First-principles data

We ran PBEsol on Al6PN5 [Cm] and found that its electron band mass is 0.35 m0.
When Ag2ZnSiSO3 [Pc] is calculated with PBEsol, the electron band mass is 0.23 m0.
We ran PBEsol on SnGe2SiO8 [P-1] and found that its electron band mass is 0.26 m0.
When GaSc2AlO6 [R3] is calculated with PBEsol, the electron band mass is 0.70 m0.
We ran PBE+D3(BJ) on a sheet of WMoS3Se [Pm] (3 layers) (remark: doubtful) and found that its electron band mass is 0.51 m0.
We ran PBE+D3(BJ) on beryllium telluride (BeTe) [F-43m] and found that its electron band mass is 0.34 m0.
We ran AM05 on CsKAg4Cl4IBr [Pm] and found that its electron band mass is 0.48 m0.
We ran r2SCAN+D3(BJ) on a sheet of Mo2S3Se [Pm] (1 layer) and found that its electron band mass is 0.46 m0.
When Mg3ZnSi4N8 [P1] is calculated with PBE, the electron band mass is 0.35 m0.
When Sn2Pt2S7Se [Cm] is calculated with PBEsol, the electron band mass is 0.51 m0.
We ran LDA on scandium aluminum nitride (Sc2AlN3) [Cmc21] and found that its electron band mass is 0.48 m0.
When Y2Sc2AlInN6 [C2] is calculated with optB88-vdW, the electron band mass is 0.43 m0.
We ran LDA on MgVPO6 [Cm] (remark: doubtful) and found that its electron band mass is 2.46 m0.
We ran PBE on scandium tantalum niobium oxide (Sc2TaNbO8) [P2] and found that its electron band mass is 1.99 m0.
We ran AM05 on magnesium zinc cadmium oxide (Mg2Zn5CdO8) [P1] and found that its electron band mass is 0.20 m0.
When MgCdZn6O8 [Cm] is calculated with LAK, the electron band mass is 0.21 m0.